Computed values

vdW-DF run on vanadium(IV) selenide in P-3m1, No. 164 finished: density of states within about 0.2 eV of the Fermi level = 0.568 states/eV per atom, mean Fermi velocity = 3.278 10⁵ m/s, spin polarisation near the Fermi level = -2.31 %, largest spin moment on one atom = 0.615 μB
DFT-PBEsol run on MoWTaP3 in P3m1, No. 156 finished: density of states within about 0.2 eV of the Fermi level = 0.438 states/eV per atom, shear modulus (Hill average) = 139.5 GPa, Young's modulus (Hill average) = 349.6 GPa, elastic constant C11 = 344.6 GPa, elastic constant C12 = 137.8 GPa, elastic constant C13 = 178.0 GPa
DFT-PBEsol run on rhombohedral elemental bismuth (remark: doubtful) finished: density of states within about 0.2 eV of the Fermi level = 0.062 states/eV per atom
DFT-PBE run on ordered PtGe0.5Si0.5 in Pmma, No. 51 finished: density of states within about 0.2 eV of the Fermi level = 0.162 states/eV per atom
DFT-r2SCAN run on Pd2Pt (001) in I4/mmm, No. 139, 5.9 Å slab finished: density of states within about 0.2 eV of the Fermi level = 2.042 states/eV per atom
WC run on LiBi in P4/mmm, (110) surface, 11.8 Å film (remark: doubtful) finished: density of states within about 0.2 eV of the Fermi level = 0.346 states/eV per atom
vdW-DF2 run on rock-salt TiC in Fm-3m finished: density of states within about 0.2 eV of the Fermi level = 0.146 states/eV per atom
DFT-PBEsol run on fcc cobalt metal (001), 5.2 Å slab finished: density of states within about 0.2 eV of the Fermi level = 1.493 states/eV per atom, spin polarisation near the Fermi level = -79.92 %, largest spin moment on one atom = 1.896 μB
DFT (LDA) run on AuCdSb in F-43m, (110) surface, 11.8 Å film finished: density of states within about 0.2 eV of the Fermi level = 0.303 states/eV per atom
DFT (LDA) run on C40 VSi2 in P6422, (0001) surface, 12.6 Å film finished: density of states within about 0.2 eV of the Fermi level = 0.775 states/eV per atom, spin polarisation near the Fermi level = -1.73 %, largest spin moment on one atom = 0.552 μB
DFT (LDA) run on tetragonal FeZr2 finished: density of states within about 0.2 eV of the Fermi level = 1.014 states/eV per atom
DFT-r2SCAN run on NbHf3C4 in R-3m, No. 166 finished: density of states within about 0.2 eV of the Fermi level = 0.227 states/eV per atom
DFT-PBEsol run on InCuAuLi (110) in F-43m, No. 216, 6.6 Å slab finished: density of states within about 0.2 eV of the Fermi level = 0.312 states/eV per atom
r²SCAN+rVV10 run on Ru3Pd (111) in Pm-3m, No. 221, 4.4 Å slab (remark: doubtful) finished: density of states within about 0.2 eV of the Fermi level = 1.470 states/eV per atom
DFT (LDA) run on AuCoSi2 in Pmc21, No. 26 finished: density of states within about 0.2 eV of the Fermi level = 0.333 states/eV per atom
PBE+rVV10L run on ordered W0.6Mo0.4 (110) in C2/m, No. 12, 12.6 Å slab finished: density of states within about 0.2 eV of the Fermi level = 0.734 states/eV per atom
DFT (LDA) run on VN in F-43m, (110) surface, 7.7 Å film finished: density of states within about 0.2 eV of the Fermi level = 0.873 states/eV per atom
DFT-r2SCAN run on silver subfluoride (Ag2F), (11-20) face, 5.9 Å slab finished: density of states within about 0.2 eV of the Fermi level = 0.142 states/eV per atom
DFT-PBE run on orthorhombic nickel monogermanide finished: density of states within about 0.2 eV of the Fermi level = 0.297 states/eV per atom
DFT-PBEsol run on InNiAg (100) in I4mm, No. 107, 6.3 Å slab finished: density of states within about 0.2 eV of the Fermi level = 0.591 states/eV per atom
DFT-PBE run on PtNiGe in Pmmn finished: density of states within about 0.2 eV of the Fermi level = 0.517 states/eV per atom
DFT-PBEsol run on TaTiC2 (11-20) in R-3m, No. 166, 6.2 Å slab finished: density of states within about 0.2 eV of the Fermi level = 0.599 states/eV per atom
DFT-r2SCAN run on MoSi (001) in P213, No. 198, 7.3 Å slab finished: density of states within about 0.2 eV of the Fermi level = 0.678 states/eV per atom
vdW-DF-cx run on CdI2-type cobalt(IV) oxide, 2D sheet, 2L finished: density of states within about 0.2 eV of the Fermi level = 0.904 states/eV per atom, spin polarisation near the Fermi level = -43.44 %, largest spin moment on one atom = 0.544 μB
rev-vdW-DF2 run on MnNiTe2 in R3m, sheet, 2 layers finished: density of states within about 0.2 eV of the Fermi level = 0.494 states/eV per atom, spin polarisation near the Fermi level = 34.66 %, largest spin moment on one atom = 3.287 μB
DFT (LDA) run on ZrHfC in Pmn21, No. 31 finished: density of states within about 0.2 eV of the Fermi level = 0.676 states/eV per atom, shear modulus (Hill average) = 89.14 GPa, Young's modulus (Hill average) = 229.9 GPa, Poisson's ratio (Hill average) = 0.289, longitudinal speed of sound in a polycrystal = 5.552 km/s, transverse speed of sound in a polycrystal = 3.023 km/s
DFT-PBE run on MoHfN2 in P-6m2, No. 187 finished: density of states within about 0.2 eV of the Fermi level = 0.278 states/eV per atom, mean Fermi velocity = 2.171 10⁵ m/s, shear modulus (Hill average) = 180.1 GPa, Young's modulus (Hill average) = 446.8 GPa, elastic constant C11 = 512.8 GPa, elastic constant C12 = 164.0 GPa
DFT-PBEsol run on copper monoxide (101) in P42/mmc, No. 131, 5.0 Å slab finished: density of states within about 0.2 eV of the Fermi level = 0.630 states/eV per atom
DFT-PBEsol run on AlGaSr (11-20) in P-6m2, No. 187, 10.9 Å slab finished: density of states within about 0.2 eV of the Fermi level = 0.865 states/eV per atom
DFT-PBEsol run on CrAgSeTe (11-20) in R3m, No. 160, 8.6 Å slab finished: density of states within about 0.2 eV of the Fermi level = 0.443 states/eV per atom, spin polarisation near the Fermi level = 97.37 %, largest spin moment on one atom = 3.082 μB
DFT-PBE run on L12 FePd3 (111) in Pm-3m, No. 221, 9.0 Å slab finished: density of states within about 0.2 eV of the Fermi level = 0.886 states/eV per atom, spin polarisation near the Fermi level = -52.20 %, largest spin moment on one atom = 3.304 μB
DFT-PBEsol run on V3Si4As2 (001) in C222, No. 21, 6.4 Å slab finished: density of states within about 0.2 eV of the Fermi level = 0.858 states/eV per atom